Q: What does PBEsol+D3(BJ) give for Al3Ga5N4P4 (P1) (remark: doubtful: it includes the strain energy of another functional's geometry)?
A: The energy of mixing from Ga2NP and Al2NP in the Cm structure is 16.73 meV/atom.